SOGGA run on Nb2O5 (niobium pentoxide) (P-1), Ni_Nb defect, substituted fraction x = 1/8 finished: net spin magnetisation per cell = 2.999 μB, largest atomic spin magnetic moment = 1.061 μB